Computed values

metathesis reaction GeCl4 + AlI3 → GeCl3I + AlClI2 in the gas phase / transition-state theory with Eckart tunneling on ωB97M-V//ωB97X-D3(BJ) (remark: not checked against measurements) / log10 of the reaction probability per collision (100 °C, high-pressure limit): -10.8 / log10 of the reaction probability per collision (200 °C, high-pressure limit): -9.7 / log10 of the reaction probability per collision (300 °C, high-pressure limit): -9.0 / log10 of the reaction probability per collision (400 °C, high-pressure limit): -8.5
gas-phase reaction RuO4 + SiH(OSiH3)3 → RuH(O)3(OSi(OSiH3)3), second reactant: a molecular model of a hydride; surface modeled: silica / transition-state theory with Eckart tunneling on ωB97M-V//ωB97X-D3(BJ) (remark: not checked against measurements) / log10 of the reaction probability per collision (100 °C, high-pressure limit): -24.2 / log10 of the reaction probability per collision (200 °C, high-pressure limit): -20.2 / log10 of the reaction probability per collision (300 °C, high-pressure limit): -17.6 / log10 of the reaction probability per collision (400 °C, high-pressure limit): -15.8
the gas-phase reaction CH3CH2OH + cyclo[NHSiH2NHSiH2] → CH3CH2OSiH2NHSiH2NH2, second reactant: a molecular model of a silazane ring of two Si; surface modeled: silicon nitride / transition-state theory with Eckart tunneling on ωB97M-V//ωB97X-D3(BJ) (remark: not checked against measurements; a structure keeps a stray imaginary mode) / log10 of the reaction probability per collision (100 °C, high-pressure limit): -10.5 / log10 of the reaction probability per collision (200 °C, high-pressure limit): -9.6 / log10 of the reaction probability per collision (300 °C, high-pressure limit): -9.0 / log10 of the reaction probability per collision (400 °C, high-pressure limit): -8.5
gas-phase oxygen atom transfer reaction RuO4 + CO → RuO3 + CO2 / transition-state theory with Eckart tunneling on ωB97M-V//ωB97X-D3(BJ) (remark: this method missed its lab check on rates; spin-contaminated; a far lower saddle may exist) / log10 of the reaction probability per collision (100 °C, high-pressure limit): -18.2 / log10 of the reaction probability per collision (200 °C, high-pressure limit): -15.0 / log10 of the reaction probability per collision (300 °C, high-pressure limit): -12.8 / log10 of the reaction probability per collision (400 °C, high-pressure limit): -11.3
gas-phase abstraction MoO2(acac)2 + H → MoO2(CH3C(O)CHC(CH2)O)(acac) + H2, acac: acetylacetonate / transition-state theory with Eckart tunneling on ωB97M-V//ωB97X-D3(BJ) (remark: not checked against measurements) / log10 of the reaction probability per collision (100 °C, high-pressure limit): -6.2 / log10 of the reaction probability per collision (200 °C, high-pressure limit): -5.5 / log10 of the reaction probability per collision (300 °C, high-pressure limit): -4.9 / log10 of the reaction probability per collision (400 °C, high-pressure limit): -4.5
gas-phase reaction Hf(CH3O)(MeCp)2(CH3) + SiH3NHSiH3 → Hf(N(SiH3)2)(MeCp)2(CH3) + CH3OH, second reactant: a molecular model of an imide bridge; surface modeled: silicon nitride / transition-state theory with Eckart tunneling on ωB97M-V//ωB97X-D3(BJ) (remark: not checked against measurements) / log10 of the reaction probability per collision (100 °C, high-pressure limit): -16.1 / log10 of the reaction probability per collision (200 °C, high-pressure limit): -14.4 / log10 of the reaction probability per collision (300 °C, high-pressure limit): -13.3 / log10 of the reaction probability per collision (400 °C, high-pressure limit): -12.4
gas-phase reaction MoO2Br2 + cyclo[OSiH2OSiH2OSiH2] → MoO2(OSiH2OSiH2OSiH2Br)Br, second reactant: a molecular model of a siloxane ring of three Si; surface modeled: silica / transition-state theory with Eckart tunneling on ωB97M-V//ωB97X-D3(BJ) (remark: not checked against measurements) / log10 of the reaction probability per collision (100 °C, high-pressure limit): -18.0 / log10 of the reaction probability per collision (200 °C, high-pressure limit): -15.4 / log10 of the reaction probability per collision (300 °C, high-pressure limit): -13.7 / log10 of the reaction probability per collision (400 °C, high-pressure limit): -12.5
the gas-phase protolysis TaF5 + CH3CH(CH3)OH → Ta(CH3CH(CH3)O)F4 + HF / transition-state theory with Eckart tunneling on ωB97M-V//ωB97X-D3(BJ) (remark: this method missed its lab check on rates; overstated, as the saddle lies below the reactants) / log10 of the reaction probability per collision (100 °C, high-pressure limit): -3.4 / log10 of the reaction probability per collision (200 °C, high-pressure limit): -4.0 / log10 of the reaction probability per collision (300 °C, high-pressure limit): -4.3 / log10 of the reaction probability per collision (400 °C, high-pressure limit): -4.5
pristine TiN(100), reaction RuCp2 → C10H9Ru* + H* (by C-H scission, on the surface's metal atoms; RuCp2 = bis(cyclopentadienyl)ruthenium) at a full inhibitor layer of trimethoxy(propyl)silane (bound by Si(nPr)(OMe)3 → SiC5H13O2* + CH3O*; 1.7 per nm²), in-plane cell area 1.78 nm², pressure of the gas 10 Pa / transition-state theory on optB88-vdW//r²SCAN+rVV10 (remark: not checked against measurements; no saddle was found; the products lie above the transition state; with estimated vibrations) / log10 of the reaction probability per collision (250 °C): -18.4
bare ruthenium(0001), reaction Et2S2 → C2H5S* + C2H5S* (Et2S2 = diethyl disulfide), in-plane cell area 1.01 nm², pressure of the gas 10 Pa / transition-state theory on r²SCAN+rVV10 (remark: this method missed its lab check on sticking probabilities; an upper limit; no saddle was found) / log10 of the reaction probability per collision (250 °C): 0.0
a-Si3N4 slab terminated by NH2 (4.3 nm⁻²) and NH (4.3 nm⁻²), reaction [C5H7O2]* + Mo(NtBu)2(NMe2)2 → NMe2* + [C5H7O2]Mo(NtBu)2(NMe2) (Mo(NtBu)2(NMe2)2 = bis(tert-butylimido)bis(dimethylamido)molybdenum) at a full inhibitor layer of acetylacetone (enol) (bound by Hacac + NH2* → C5H7O2* + NH3; 3.4 per nm²), in-plane cell area 1.16 nm², pressure of the gas 10 Pa / transition-state theory on HSE06-D3(BJ)//r²SCAN+rVV10 (remark: not checked against measurements; from a constrained structure, not a true saddle; its edge-sharing tetrahedra may be unusually reactive; one patch of a glass that a learned potential made; the slab has a lower form; with estimated vibrations) / log10 of the reaction probability per collision (250 °C): -58.5
gas-phase proton-transfer reaction WCl6 + CH3OH → W(CH3O)Cl5 + HCl / transition-state theory with Eckart tunneling on ωB97M-V//ωB97X-D3(BJ) (ωB97X-V for some structures) (remark: this method missed its lab check on rates; part of the path wasn't followed, so the barrier may be higher) / log10 of the reaction probability per collision (100 °C, high-pressure limit): -13.1 / log10 of the reaction probability per collision (200 °C, high-pressure limit): -11.2 / log10 of the reaction probability per collision (300 °C, high-pressure limit): -10.0 / log10 of the reaction probability per collision (400 °C, high-pressure limit): -9.1
gas-phase proton-transfer reaction TaI5 + HCl → TaClI4 + HI / transition-state theory with Eckart tunneling on ωB97M-V//ωB97X-D3(BJ) (remark: this method missed its lab check on rates) / log10 of the reaction probability per collision (100 °C, high-pressure limit): -6.8 / log10 of the reaction probability per collision (200 °C, high-pressure limit): -6.2 / log10 of the reaction probability per collision (300 °C, high-pressure limit): -5.8 / log10 of the reaction probability per collision (400 °C, high-pressure limit): -5.5
gas-phase proton-transfer reaction WOCl4 + HI → WOCl3I + HCl / transition-state theory with Eckart tunneling on ωB97M-V//ωB97X-D3(BJ) (remark: this method missed its lab check on rates) / log10 of the reaction probability per collision (100 °C, high-pressure limit): -11.5 / log10 of the reaction probability per collision (200 °C, high-pressure limit): -9.9 / log10 of the reaction probability per collision (300 °C, high-pressure limit): -8.8 / log10 of the reaction probability per collision (400 °C, high-pressure limit): -8.0
formation of Hf(CH3O)3(HCHO) and H2 from Hf(CH3O)4 and a free H atom via gas-phase abstraction / transition-state theory with Eckart tunneling on ωB97M-V//ωB97X-D3(BJ) (remark: not checked against measurements) / log10 of the reaction probability per collision (100 °C, high-pressure limit): -3.8 / log10 of the reaction probability per collision (200 °C, high-pressure limit): -3.3 / log10 of the reaction probability per collision (300 °C, high-pressure limit): -2.9 / log10 of the reaction probability per collision (400 °C, high-pressure limit): -2.6
gas-phase silylation WH2Cp2 + SiH4 → WH2(SiH3)Cp + CpH / transition-state theory with Eckart tunneling on ωB97M-V//ωB97X-D3(BJ) (remark: not checked against measurements; in ωB97M-V at 300 °C it's limited by the products' separation, so only an upper bound; a ground state's spin is unsure; needs a change of spin, so may be far slower; strong spin-orbit coupling is left out) / log10 of the reaction probability per collision (100 °C, singlet path, high-pressure limit): -37.7 / log10 of the reaction probability per collision (200 °C, singlet path, high-pressure limit): -28.8 / log10 of the reaction probability per collision (300 °C, singlet path, high-pressure limit): -23.1 / log10 of the reaction probability per collision (400 °C, singlet path, high-pressure limit): -19.1
amorphous Al2O3 surface bearing 7.2 OH groups per nm², reaction [C2H3O2]* + Mo(C6H6)2 → [C2H3O2]Mo(C6H6)* + C6H6 at a full inhibitor layer of acetic acid (bound by AcOH + OH* → C2H3O2* + H2O; 5.4 per nm²), in-plane cell area 1.11 nm², pressure of the gas 10 Pa / transition-state theory on optB88-vdW//r²SCAN+rVV10 (remark: not checked against measurements; a structure isn't fully relaxed; from a constrained structure, not a true saddle; one patch of a glass that a learned potential made; the reference layer relaxed to a lower form; the slab has a lower form; with estimated vibrations) / log10 of the reaction probability per collision (250 °C): -11.4
clean Si(100)-p(2×2) with buckled dimers, reaction PCl3 → PCl2* + Cl*, in-plane cell area 1.18 nm², pressure of the gas 10 Pa / transition-state theory on rev-vdW-DF2//r²SCAN+rVV10 (remark: this method missed its lab check on sticking probabilities; an upper limit; no saddle was found) / log10 of the reaction probability per collision (250 °C): 0.0
gas-phase proton-transfer reaction Si(CH3)4 + HCl → SiCl(CH3)3 + CH4 / transition-state theory with Eckart tunneling on ωB97M-V//ωB97X-D3(BJ) (remark: this method missed its lab check on rates) / log10 of the reaction probability per collision (100 °C, high-pressure limit): -24.5 / log10 of the reaction probability per collision (200 °C, high-pressure limit): -20.1 / log10 of the reaction probability per collision (300 °C, high-pressure limit): -17.2 / log10 of the reaction probability per collision (400 °C, high-pressure limit): -15.1
gas-phase reaction CH3CH2OH + Si(NH2)4 → NH3 + Si(NH2)3(OCH2CH3), second reactant: a molecular model of an amino group; surface modeled: silicon nitride / transition-state theory with Eckart tunneling on ωB97M-V//ωB97X-D3(BJ) (remark: not checked against measurements) / log10 of the reaction probability per collision (100 °C, high-pressure limit): -14.4 / log10 of the reaction probability per collision (200 °C, high-pressure limit): -12.6 / log10 of the reaction probability per collision (300 °C, high-pressure limit): -11.4 / log10 of the reaction probability per collision (400 °C, high-pressure limit): -10.5
amorphous SiO2 surface bearing 4.1 OH groups per nm², reaction O-H* + Ru(EtCp)(NC4H4) → O-Ru(EtCp)* + pyrrole (Ru(EtCp)(NC4H4) = (ethylcyclopentadienyl)(pyrrolyl)ruthenium) at a full inhibitor layer of bis(dimethylamino)dimethylsilane (bound by SiMe2(NMe2)2 + H* → SiC4H12N* + C2H7N; 2.1 per nm²), in-plane cell area 1.45 nm², pressure of the gas 10 Pa / transition-state theory on ωB97M-V//r²SCAN+rVV10 (remark: not checked against measurements; no saddle was found; one patch of a glass that a learned potential made; the products lie above the transition state; the slab has a lower form; with estimated vibrations) / log10 of the reaction probability per collision (250 °C): -12.8
gas-phase reaction Ru(cyclo[CHCHCHCHN])(EtCp) + C6H5OH → Ru(OC6H5)(EtCp) + cyclo[CHCHCHCHNH], second reactant: a molecular model of a phenolic hydroxyl; surface modeled: an oxidised carbon mask, or a resist / transition-state theory with Eckart tunneling on ωB97M-V//ωB97X-D3(BJ) (remark: not checked against measurements) / log10 of the reaction probability per collision (100 °C, high-pressure limit): -19.1 / log10 of the reaction probability per collision (200 °C, high-pressure limit): -16.4 / log10 of the reaction probability per collision (300 °C, high-pressure limit): -14.7 / log10 of the reaction probability per collision (400 °C, high-pressure limit): -13.5
gas-phase protolysis Cu(Me-amd) + N2H4 → Cu(NH2NH) + HMe-amd, HMe-amd: N,N'-dimethylacetamidine, Me-amd: N,N'-dimethylacetamidinate / transition-state theory with Eckart tunneling on ωB97M-V//ωB97X-D3(BJ) (remark: this method missed its lab check on rates; in ωB97M-V at 300 °C it's limited by the products' separation, so only an upper bound; overstated, as the saddle lies below the reactants; the pair may be trapped as a complex) / log10 of the reaction probability per collision (100 °C, high-pressure limit): -9.0 / log10 of the reaction probability per collision (200 °C, high-pressure limit): -6.8 / log10 of the reaction probability per collision (300 °C, high-pressure limit): -5.4 / log10 of the reaction probability per collision (400 °C, high-pressure limit): -4.4
gas-phase reaction HfCl4 + Si(OSiH3)3 → HfCl3 + SiCl(OSiH3)3, second reactant: a molecular model of an E′ centre, which is a threefold Si with an unpaired electron; surface modeled: silica / transition-state theory with Eckart tunneling on ωB97M-V//ωB97X-D3(BJ) (remark: not checked against measurements; another of the model's groups binds in the highest saddle, which may lie too low; overstated, as the saddle lies below the reactants; strong spin-orbit coupling is left out) / log10 of the reaction probability per collision (100 °C, high-pressure limit): -4.3 / log10 of the reaction probability per collision (200 °C, high-pressure limit): -4.9 / log10 of the reaction probability per collision (300 °C, high-pressure limit): -5.2 / log10 of the reaction probability per collision (400 °C, high-pressure limit): -5.3
bare W(110), reaction Mo(C6H6)2 → C12H11Mo* + H* (by C-H scission) at a full inhibitor layer of (dimethylamino)trimethylsilane (bound by SiMe3(NMe2) → SiC5H14N* + ½ H2; 2.0 per nm²), less one molecule per cell,, 1.48 nm² cell, gas at 10 Pa / transition-state theory on r²SCAN+rVV10 (remark: not checked against measurements; a structure isn't fully relaxed; with estimated vibrations) / log10 of the reaction probability per collision (250 °C): 0.0
gas-phase reaction HfCl4 + cyclo[OSiH2OSiH2OSiH2OSiH2] → Hf(OSiH2OSiH2OSiH2OSiH2Cl)Cl3, second reactant: a molecular model of a siloxane ring of four Si; surface modeled: silica / transition-state theory with Eckart tunneling on ωB97M-V//ωB97X-D3(BJ) (remark: not checked against measurements; another of the model's groups binds in the highest saddle, which may lie too low) / log10 of the reaction probability per collision (100 °C, high-pressure limit): -9.9 / log10 of the reaction probability per collision (200 °C, high-pressure limit): -9.1 / log10 of the reaction probability per collision (300 °C, high-pressure limit): -8.5 / log10 of the reaction probability per collision (400 °C, high-pressure limit): -8.1
Mo native oxide, modeled as a-MoO3 with 4.1 OH/nm², reaction O-H* + Mo(NtBu)2(NMe2)2 → O-Mo(NtBu)2(NMe2)* + HNMe2 (Mo(NtBu)2(NMe2)2 = bis(tert-butylimido)bis(dimethylamido)molybdenum), in-plane cell area 1.46 nm², pressure of the gas 10 Pa / transition-state theory on HSE06-D3(BJ)//r²SCAN+rVV10 (remark: r2SCAN+rVV10 missed its lab check on sticking probabilities; an upper limit; no saddle was found; one patch of a glass that a learned potential made) / log10 of the reaction probability per collision (250 °C): 0.0
gas-phase reaction Hf(CH3)2Cp2 + Si(OH)(OSiH3)3 → Hf(CH3)Cp2(OH) + Si(CH3)(OSiH3)3, second reactant: a molecular model of a lone silanol; surface modeled: silica / transition-state theory with Eckart tunneling on ωB97M-V//ωB97X-D3(BJ) (remark: not checked against measurements) / log10 of the reaction probability per collision (100 °C, high-pressure limit): -17.3 / log10 of the reaction probability per collision (200 °C, high-pressure limit): -15.7 / log10 of the reaction probability per collision (300 °C, high-pressure limit): -14.7 / log10 of the reaction probability per collision (400 °C, high-pressure limit): -13.9
hydroxylated monoclinic ZrO2(-111), with 4.5 bridging OH per nm², reaction Mo(C6H6)2 → Mo(C6H6)* + C6H6, 1.33 nm² cell, gas at 10 Pa / transition-state theory on HSE06-D3(BJ)//r²SCAN+rVV10 (remark: r2SCAN+rVV10 missed its lab check on sticking probabilities; a lower path may exist; a structure isn't fully relaxed; from a constrained structure, not a true saddle; with estimated vibrations) / log10 of the reaction probability per collision (250 °C): -16.5
formation of Si(CH3)3 and H2 from SiH(CH3)3 and a free H atom via gas-phase abstraction / transition-state theory with Eckart tunneling on ωB97M-V//ωB97X-D3(BJ) (remark: a lower saddle may exist) / log10 of the reaction probability per collision (100 °C, high-pressure limit): -3.5 / log10 of the reaction probability per collision (200 °C, high-pressure limit): -3.1 / log10 of the reaction probability per collision (300 °C, high-pressure limit): -2.9 / log10 of the reaction probability per collision (400 °C, high-pressure limit): -2.7
the gas-phase silylation Cu(P(CH3)3)(acac) + SiH4 → Cu(P(CH3)3)(SiH3) + Hacac, Hacac: acetylacetone (enol), acac: acetylacetonate / transition-state theory with Eckart tunneling on ωB97M-V//ωB97X-D3(BJ) (remark: not checked against measurements) / log10 of the reaction probability per collision (100 °C, high-pressure limit): -20.1 / log10 of the reaction probability per collision (200 °C, high-pressure limit): -16.8 / log10 of the reaction probability per collision (300 °C, high-pressure limit): -14.6 / log10 of the reaction probability per collision (400 °C, high-pressure limit): -13.1
TiCl4 + SiH3N(CH3)2 → Ti(N(CH3)2)Cl3 + SiH3Cl (ligand exchange, gas phase) / transition-state theory with Eckart tunneling on ωB97M-V//ωB97X-D3(BJ) (remark: not checked against measurements) / log10 of the reaction probability per collision (100 °C, high-pressure limit): -11.3 / log10 of the reaction probability per collision (200 °C, high-pressure limit): -10.3 / log10 of the reaction probability per collision (300 °C, high-pressure limit): -9.6 / log10 of the reaction probability per collision (400 °C, high-pressure limit): -9.0